Simulation summary

When a Sr self-interstitial in BaSr₂As₂ (barium strontium arsenide) [P3̄m1] is calculated with DFT-HSE06 (remark: further charges may be stable), the (2+/1+) double donor level above the valence band is 1.84 eV, the (2+/1+) double donor level below the conduction band is 0.18 eV, the (1+/0) donor level above the valence band is 1.98 eV and the (1+/0) donor level below the conduction band is 0.04 eV.